Calculated properties

Within PBE0-D3(BJ)//ωB97X-D3(BJ), vapor-phase Sn(SH)4 splitting into neutral Sn(SH)3 and SH fragments (remark: not checked against measurements) is found to have a bond dissociation energy at 0 K of 2.82 eV.

the gas-phase dissociation YCl2(SMe) → YCl(SMe) + Cl was studied in CCSD(T)//ωB97X-D3(BJ) (remark: not checked against measurements), where its bond dissociation energy at 0 K equals 5.38 eV.